Computed values

gaseous Rh(NH2)3, name: triamidorhodium by ωB97M-V//ωB97X-D3(BJ) => multiplicity of the electronic ground state 1
gaseous RhHCl, name: chlorohydridorhodium by ωB97M-V//ωB97X-D3(BJ) => multiplicity of the electronic ground state 2
gaseous NiCl2(NMe3)⁺, in loosely held pieces, cation of: dichloro(trimethylamine)nickel by ωB97M-V//ωB97X-D3(BJ) => multiplicity of the electronic ground state 4
gaseous CrF⁺, cation of: chromium monofluoride by ωB97M-V//ωB97X-D3(BJ) => multiplicity of the electronic ground state 5
gaseous Ru(acac)3⁺, cation of: tris(acetylacetonato)ruthenium by ωB97M-V//ωB97X-D3(BJ) => multiplicity of the electronic ground state 3
gaseous Ru(thd)2(CO)2, thd: 2,2,6,6-tetramethyl-3,5-heptanedionato by ωB97M-V//PBE0-D3(BJ) => ground-state spin multiplicity (2S+1) 1
gaseous CoF2⁻, anion of: cobalt difluoride by ωB97M-V//ωB97X-D3(BJ) => multiplicity of the electronic ground state 3
gaseous RhCp(NCMe)⁺, cation of: (acetonitrile)(cyclopentadienyl)rhodium by ωB97M-V//ωB97X-D3(BJ) => multiplicity of the electronic ground state 2
gaseous SnHCl, name: chlorohydridotin by ωB97M-V//ωB97X-D3(BJ) => multiplicity of the electronic ground state 1
gaseous MoF2Cl2, name: dichlorodifluoromolybdenum by ωB97M-V//ωB97X-D3(BJ) => multiplicity of the electronic ground state 3
gaseous RhBr, name: rhodium monobromide by ωB97M-V//ωB97X-D3(BJ) => multiplicity of the electronic ground state 3
gaseous AlH(OSiMe3)⁻, anion of: hydrido(trimethylsiloxo)aluminium by ωB97M-V//ωB97X-D3(BJ) => multiplicity of the electronic ground state 1